r2SCAN predicts that RbIBr [C2/m, no. 12] has a highest zone-centre vibration of the computed cell of 177.0 cm⁻¹.

MACE-MPA-0 (machine-learned potential) predicts that FeBe3 [P4/mmm, no. 123] (+1.6% axial strain along [110] at fixed cross-section) (remark: not the ground state) has a highest zone-centre vibration of the computed cell of 572.2 cm⁻¹, an energy relative to the unstrained cell of 1.905 meV/atom and a uniaxial stress, positive in tension of 4.565 GPa.

r2SCAN predicts that tetragonal WO3 [P4/nmm, no. 129] (-2.4% isotropic strain within the (100) plane) has a highest zone-centre vibration of the computed cell of 1075 cm⁻¹, an energy relative to the unstrained cell of 13.12 meV/atom and a mean in-plane stress, positive in tension of -6.565 GPa.

r2SCAN predicts that La2NbAsO8 [I-4m2, no. 119] has a highest zone-centre vibration of the computed cell of 883.3 cm⁻¹ and an energy of mixing from LaNbO4 and LaAsO4 in the I41/amd structure of 0.732 meV/atom.

r²SCAN+D3(BJ) gives ScVO2Br2 [Pmm2] a highest zone-centre vibration of the computed cell of 677.9 cm⁻¹, a largest spin moment on one atom of 1.656 μB and an energy of mixing from ScOBr and VOBr in the Pmmn structure of 18.07 meV/atom.

LDA predicts that ZnPbBr4 [P2/m, no. 10] has a highest zone-centre vibration of the computed cell of 182.5 cm⁻¹.

r2SCAN gives K4NaLi3S2Se2 [Fmm2, no. 42] a highest zone-centre vibration of the computed cell of 373.1 cm⁻¹ and an energy of mixing from K2Li2SSe and K2Na2SSe in the P4mm structure of 13.15 meV/atom.

HSE06 gives Fr2Cd2BrCl5 [Amm2, no. 38] a highest zone-centre vibration of the computed cell of 237.5 cm⁻¹.

revPBE0 gives Cd2ZnSe3 [Cc, no. 9] a highest zone-centre vibration of the computed cell of 199.1 cm⁻¹.

r2SCAN predicts that B6As [R-3m, no. 166] has a highest zone-centre vibration of the computed cell of 1024 cm⁻¹.

PET-MAD-S 1.6+D3(BJ) (machine-learned potential) gives Cd3SeTe2 [I-4m2, no. 119] a highest zone-centre vibration of the computed cell of 168.5 cm⁻¹.

HSE06 predicts that Ca4TaSbN6 [C2] has a highest zone-centre vibration of the computed cell of 785.4 cm⁻¹ and an energy of mixing from Ca2TaN3 and Ca2SbN3 in the C2/c structure of 31.57 meV/atom.